DFT results

Formula, Symmetry, Method, Volume [Å³/atom]
CdS4Tm2 thiospinel, -, vdW-DF3-opt2, 24.3
AgHf, P4/nmm, PBE0, 19.6